First-principles data

formula	space group	case	theory	remark	largest spin moment on one atom [μB]	measured
rhodochrosite (MnCO3)	-	-	DFT (LDA)	not the ground state	4.801	ordered moment = 5 μB (calcite, for Mn)
Cr2Se2Te	-	free-standing 2D crystal	r²SCAN+rVV10	-	3.239	-
VPO3	-	free-standing 2D crystal, bilayer, one layer rotated by 180°, O directly above O	r²SCAN+rVV10	doubtful	2.309	-
NiClBr	-	free-standing 2D crystal	PBEsol+U	-	1.632	-
LaGdPt2Bi2	P-4m2, tetragonal	SL with (m, n) = (1, 1)	DFT-PBE	-	6.804	-
CoO2	-	free-standing 2D crystal, bilayer, one layer rotated by 180°, O directly above O	LDA+U	-	1.077	-
ScNbRuFe	P4mm, tetragonal	-	DFT-PBE	doubtful	0.394	-
HfVO4	Cmmm, orthorhombic	SL with (m, n) = (1, 1)	DFT-PBE	-	0.834	-